First-principles data

CaZnH$_4$ in #63 / hybrid DFT (HSE06) / computed smallest direct gap: 4.54 eV / computed energy gap including spin-orbit interaction: 4.11 eV
Rb$_2$Mg$_2$HF$_5$ in #123 / DFT (r2SCAN) / computed smallest direct gap: 6.84 eV
Rb$_2$ScIO$_6$ in #166 / hybrid DFT (HSE06) / computed smallest direct gap: 3.70 eV / computed energy gap including spin-orbit interaction: 3.70 eV / computed direct band gap with SOC: 3.70 eV
Cs$_2$Cd$_3$Te$_4$ in #72 / r²SCAN+rVV10 / computed smallest direct gap: 2.17 eV / computed energy gap including spin-orbit interaction: 1.95 eV; vs expt.: band gap = 2.45 eV (single crystal, direct, undoped), band gap = 2.45 eV (direct)
BaCrTeO$_6$ in #5 / hybrid DFT (HSE06) / computed smallest direct gap: 2.89 eV / computed energy gap including spin-orbit interaction: 2.89 eV
NaAlOSe in #26 / hybrid DFT (HSE06) / computed smallest direct gap: 4.29 eV / computed energy gap including spin-orbit interaction: 4.00 eV
BiCmO$_2$Cl$_2$ in #99 / hybrid DFT (HSE06) / computed smallest direct gap: 3.89 eV / computed energy gap including spin-orbit interaction: 2.85 eV
NiFeCrO$_4$ in #4 / hybrid DFT (HSE06) / computed smallest direct gap: 3.15 eV
NaLiY$_2$S$_4$ in #74 / hybrid DFT (HSE06) / computed smallest direct gap: 3.00 eV / computed energy gap including spin-orbit interaction: 2.97 eV
NaPb$_2$PuO$_6$ in #146 / r²SCAN+U / computed smallest direct gap: 1.65 eV / computed energy gap including spin-orbit interaction: 1.31 eV
KNaPrNbO$_5$ in #129 / hybrid DFT (HSE06) (remark: 4f levels left out) / computed smallest direct gap: 4.81 eV
Sm$_2$O$_2$(CO$_3$) (samarium oxycarbonate) in #63 / hybrid DFT (HSE06) (remark: 4f levels left out) / computed smallest direct gap: 5.71 eV
NiGaTeO$_6$ in #163 / hybrid DFT (HSE06) / computed smallest direct gap: 1.05 eV / computed energy gap including spin-orbit interaction: 0.98 eV
Rb$_6$Ge$_2$O$_7$ in #14 / hybrid DFT (HSE06) / computed smallest direct gap: 4.60 eV / computed energy gap including spin-orbit interaction: 4.60 eV
CaAgPuCl6 in P-31c / r²SCAN+rVV10 / computed smallest direct gap: 1.11 eV / computed energy gap including spin-orbit interaction: 0.96 eV
K$_3$Cu$_2$ZnF$_9$ in #164 / hybrid DFT (HSE06) / computed smallest direct gap: 3.21 eV